compound; space group; case; method; remark; result
O₁₂WY₆; R3̄; substitutional Cr impurity at the W site (Cr_W), in the growth that favours it most; r²SCAN with HSE06 band edges; further charges may be stable; "defect formation energy ΔHD,q (q = +1, EF = EV) 0.93 eV; defect formation energy ΔHD,q (q = 0, EF = EV) 2.06 eV; defect formation energy ΔHD,q (q = -1, EF = EV) 3.69 eV; defect formation energy ΔHD,q (q = -2, EF = EV) 5.79 eV; defect formation energy ΔHD,q (q = -3, EF = EV) 8.61 eV"
Co₂MgTi; P4/mmm; -; r²SCAN; -; mean spins by Hirshfeld partitioning (Co) 0.96 μB
IrLa₃Mg₃; Fd3̄m; 193Ir Mössbauer spectroscopy; r²SCAN; -; "quadrupole splitting ΔEQ of Ir 0.50 mm/s; Vzz at the Ir nucleus 3.27 ×10²¹ V/m²; η of the EFG at Ir 0.00"
CdGa₄Sb₄Se; R3m; -; r²SCAN+rVV10; -; "rms vibrational amplitude of cadmium in the c direction at 298 K 0.121 angstrom; square root of the mean-square displacement (MSD) of Cd along an axis normal to c at 298 K 0.144 angstrom; rms vibrational amplitude of gallium in the c direction at 298 K 0.113 angstrom; square root of the mean-square displacement (MSD) of Ga along an axis normal to c at 298 K 0.113 angstrom; rms vibrational amplitude of antimony in the c direction at 298 K 0.105 angstrom; square root of the mean-square displacement (MSD) of Sb along an axis normal to c at 298 K 0.106 angstrom"
Br₄CsOOs; C2/m; -; r²SCAN+rVV10 shifted to the HSE06 gap; -; coefficient of direct absorption for 589 nm light 16 per μm
C₃Hf₂Ti₂; C2/m; neutral Hf vacancy (V_Hf), Hf-rich; r²SCAN; -; defect formation energy (no ionic relaxation) 7.76 eV
GeMn₂Ni₃; R3̄m; -; r²SCAN + spin-orbit coupling; -; "local orbital moment on Mn for spin quantisation along the c axis 0.014 Bohr magnetons; Mn orbital magnetic moment (spin quantization axis along a) 0.013 Bohr magnetons"
MnPt(001)/Fe(100) interface; -; -; r²SCAN+rVV10; -; "W_sep 5.20 J m⁻²; Φ(MnPt) − Φ(Fe) 1.36 eV"